First-principles data

## SrAu2SiSe4 (No. 23), (1 0 0) face, 6.6 Å thick film
DFT-PBEsol results
EA: 3.42 eV

## AgCl (silver chloride) (No. 160), (11-20) face, 4.2 Å thick film
rev-vdW-DF2 results
EA: 4.26 eV
expt.: AgCl (Fm-3m): electron affinity 3 eV

## K2TlBr3 (Immm), (001) surface, 7.0 Å film
HSE12 results
EA: 1.22 eV

## RbBeF3 (No. 19), (0 0 1) face, 18.8 Å thick film
r²SCAN+D3(BJ) results
EA: 0.34 eV